D019 Ir₃Mo / r2SCAN / ΔHf -0.35 eV/atom
HgMgTe₂ (Pmn2₁) / AM05 (remark: without LO-TO splitting) / ω_max(Γ) 230 cm-1